r2SCAN meta-GGA run on L11 NiCu (remark: doubtful: it includes the strain energy of another functional's geometry) finished: formation energy per atom = 0.05 eV atom⁻¹
SCAN run on ZrPtGe2 (zirconium platinum germanide) (Pmn2_1, #31), +3% shear strain between [010] and [100] finished: electronic DOS in a window of about ±0.2 eV centered on the Fermi energy = 0.390 states/eV per atom, energy relative to the unstrained structure = 3.287 meV per atom, τ_shear = 1.996 GPa
PET-OMAD-S (machine-learned potential) run on GeSc2SeTe3 (Imm2, #44) finished: formation energy per atom = -0.90 eV atom⁻¹
rev-vdW-DF2 run on Sc2Ge2Se5 (P-3m1, #164) finished: calculated band gap = 0.78 eV
r²SCAN+rVV10 run on ordered Sn0.25Si0.75O2 (C2, #5) finished: calculated minimum direct band gap = 4.109 eV
PBEsol+SOC run on ZrN (Fm-3m), on the lattice of TiN finished: electronic DOS in a window of about ±0.2 eV centered on the Fermi energy = 0.256 states/eV per atom, Fermi velocity averaged over the Fermi surface = 12.31 10⁵ m/s
GGA-PBE run on Hf2NbGeO8 (C2/m, #12) finished: V/N = 10.8 A^3/atom
SevenNet-l3i5 (machine-learned potential) run on MoNbCo6 (P4/mmm) finished: lowest optical-branch frequency at the BZ center (negative for an imaginary mode) = 108.6 cm⁻¹